Simulation summary

r2SCAN run on Ga5ZnHfP7 (No. 21) finished: mass per unit volume = 4.57 g cm⁻³, atomization energy per atom = 3.78 eV/atom
r2SCAN run on Zr3Bi2N2 (R-3m) finished: mass per unit volume = 8.82 g cm⁻³, formation energy with respect to competing phases = 81 meV per atom, atomization energy per atom = 5.65 eV/atom, density of states at the Fermi level = 0.34 per eV per atom
r2SCAN run on V4TaC5 (No. 87) finished: mass per unit volume = 7.83 g cm⁻³, formation energy with respect to competing phases = 88 meV per atom, atomization energy per atom = 7.01 eV/atom, density of states at the Fermi level = 0.54 per eV per atom
r2SCAN run on Al6Cu7Co (No. 166) finished: mass per unit volume = 6.37 g cm⁻³, formation energy with respect to competing phases = 25 meV per atom, atomization energy per atom = 4.08 eV/atom, density of states at the Fermi level = 0.26 per eV per atom
r2SCAN run on Ba4Ce4O13 (No. 6) finished: mass per unit volume = 6.24 g cm⁻³, formation energy with respect to competing phases = 25 meV per atom, atomization energy per atom = 6.16 eV/atom
r2SCAN run on HfThCN (No. 160) finished: mass per unit volume = 12.17 g cm⁻³, atomization energy per atom = 7.40 eV/atom, density of states at the Fermi level = 0.271 per eV per atom
r2SCAN+rVV10 run on Ti6WO15 (P21/m) finished: mass per unit volume = 4.68 g cm⁻³, formation energy with respect to competing phases = 28 meV per atom, atomization energy per atom = 6.83 eV/atom
r2SCAN run on Cd10GdNaO8S4 (No. 1) finished: mass per unit volume = 5.70 g cm⁻³, formation energy with respect to competing phases = 148 meV per atom, atomization energy per atom = 3.34 eV/atom